formula, symmetry, case, method, remark, result, expt.
hexagonal Mn₃Ge, -, "(0001) plane strained biaxially by +2.4%, remaining dimensions unchanged", GGA-PBEsol, -, mean density of states in a window of roughly ±0.2 eV centred on E_F 1.211 states/eV per atom; DOS spin polarization near E_F 36.95 %; maximum spin magnetic moment on a single atom 1.579 μB; ΔE vs. the undeformed cell 18.77 meV/atom; average of the two in-plane principal stresses (tension taken as positive) 10.64 GPa, "unstrained Mn3Ge (D0_19, P63/mmc): ordered moment 2.4 μB (for Mn, 77 K, composition Mn3.4Ge)"
monoclinic InVO₄, C2/m, -, GGA-PBEsol, -, calculated lowest direct bandgap 3.059 eV, -
ordered Al₀.₅Ga₀.₅P₀.₂₅As₀.₅Sb₀.₂₅, P1, -, r2SCANh, -, average volume per atom 23 Å³ per atom, -
GeSSe, I2₁2₁2₁, -, TASK, -, effective mass of electrons 0.79 m_0, -
LaThN₂I, P2₁/m, external pressure of 2 GPa, HISS+SOC, -, average volume per atom 25 Å³ per atom, -
AuLiCuPSe₄, I4̄, +1.5% strain applied along the [001] axis, vdW-DF-cx, -, calculated lowest direct bandgap 0.523 eV, -
Si₅C₃, Amm2, external pressure of 12 GPa, GGA-PBEsol, -, mean density of states in a window of roughly ±0.2 eV centred on E_F 0.276 states/eV per atom, -
LaCuGa, Imm2, -, HSE, doubtful: it includes the strain energy of another functional's geometry, formation energy from the elements -0.5 eV atom⁻¹, -
ordered Mg₀.₇₅Zn₀.₂₅O, Pmmm, -3% strain applied along the [010] axis, DFT-LDA, -, ΔE vs. the undeformed cell 7.700 meV/atom; tension-positive uniaxial stress -9.252 GPa, -
cotunnite HfO₂, Pnma, -, HSE, -, lowest optical-branch frequency at the BZ center (negative for an imaginary mode) 81.27 1/cm, -
Zr₂NiSi, P2₁/m, -, HSE, -, mean density of states in a window of roughly ±0.2 eV centred on E_F 0.637 states/eV per atom, -
SrBi₂ZrO₆, R3, -, TM, -, calculated electronic band gap 3.0 eV, -
CdSiF₆, R3̄, -, WC, -, effective mass of electrons 0.60 m_0, -
Sc4Ti2MgZnN2, I4/mmm, -, HSE, -, formation energy from the elements -0.9 eV atom⁻¹, -
NiAu₂Sn₂, P6̄m2, -, HSE, -, lowest optical-branch frequency at the BZ center (negative for an imaginary mode) 32.22 1/cm, -
Pd₅Cu, P4/mmm, -, DFT-LDA, -, mean density of states in a window of roughly ±0.2 eV centred on E_F 1.777 states/eV per atom, -
MgAs₂P₂, P2₁/c, -, GGA-PBEsol, -, average volume per atom 21 Å³ per atom, -
ordered LuGaSi₀.₅Ge₁.₅O₇, C2/m, -, r2SCAN+D3(BJ), -, formation energy from the elements -2.5 eV atom⁻¹, -
ferroelectric LiNbO₃, R3c, under biaxial strain of -2% in the (0001) plane, r²SCAN, -, lowest optical-branch frequency at the BZ center (negative for an imaginary mode) 164.8 1/cm; average ε_∞ 4.936; directionally averaged long-wavelength refractive index 2.222; extraordinary minus ordinary refractive index -0.031, "unstrained LiNbO3 (R3c): electronic permittivity 4.5 (single crystal, at 1060 nm, square of refractive index at 1.06 um), refractive index 2.2 (average index), size of the birefringence 0.09 (single crystal, at 589 nm)"
Bi₂O₂S, P3̄m1, under biaxial strain of +2% in the (0001) plane, SOGGA11, -, lowest optical-branch frequency at the BZ center (negative for an imaginary mode) 64.79 1/cm, -
Hg5S2Se3, R3m, -, rev-vdW-DF2, -, formation energy from the elements -0.2 eV atom⁻¹, -
CrPdNi₄, F4̄3m, -, HSEsol, not the ground state, mean density of states in a window of roughly ±0.4 eV centred on E_F 0.479 states/eV per atom; DOS spin polarization near E_F -34.69 %; maximum spin magnetic moment on a single atom 3.779 μB, -
YIr, P6₃/mmc, -, PBEsol+U, -, average v_F 3.582 10⁵ m/s, -
TaPt₂, I4/mmm, -, DFT-LDA, -, mean density of states in a window of roughly ±0.2 eV centred on E_F 0.417 states/eV per atom; average v_F 5.121 10⁵ m/s, -
Zr4CN3, Pm, on the lattice of Nb4CN3, GGA-PBEsol, -, calculated electronic band gap 0.0 eV, -
K₃MgCoBiO₆, C2, -, SevenNet-l3i5 (machine-learned potential), -, transverse acoustic velocity v_T in polycrystalline form 2.892 km/s; Debye temperature (elastic) 395.1 K, -
SrNiCuGa, R3m, -, r²SCAN, -, mean density of states in a window of roughly ±0.2 eV centred on E_F 0.508 states/eV per atom; average v_F 5.766 10⁵ m/s, -
Ag2PbSnCl6, R3, -, r²SCAN, -, static k value 19, -
SrNb2Pt2, I4/mmm, -, HSE, -, calculated electronic band gap 0.0 eV, -
Ba₃NiO₄, R3̄c, -, RS-DDH, -, maximum spin magnetic moment on a single atom 1.466 μB, -
ordered Sc₀.₈In₀.₂N, Immm, -, GGA-PBEsol, -, transverse acoustic velocity v_T in polycrystalline form 5.183 km/s; Debye temperature (elastic) 757.7 K, -
cubic SrF₂, -, starting from the CaF2 prototype, r²SCAN, -, average lattice thermal conductivity at 300 K 10.07 W/(m·K); Tr(κ_L)/3 at 300 K with zero isotopic mass variance 10.09 W/(m·K), thermal conductivity 10.5 W/(m K) (260 K)